PBEsol run on TiSiN2O (#9) finished: ΔEf = -1.76 eV/atom
PBE run on rock-salt quicklime (remark: doubtful: it includes the strain energy of another functional's geometry) finished: ΔEf = -2.94 eV/atom; vs experiment: formation enthalpy -635.09 kJ/mol
PW91 run on La2NiS4 (#139), (1 0 0)-oriented surface, 9.4 Å film (remark: doubtful) finished: spin polarisation of the electronic states near the Fermi level = -56.95 %
HSE06 run on GeTiO3 (#148), 2D slab, 2 layers finished: theoretical smallest valence-to-conduction band gap at the same k-point = 2.705 eV